DFT-HSE06 predicts that KRbIn2As2O (space group Cm) has an average distance from Rb to its 2 nearest neighbors of 3.160 Å and an average distance from K to its 2 nearest neighbors of 2.944 Å.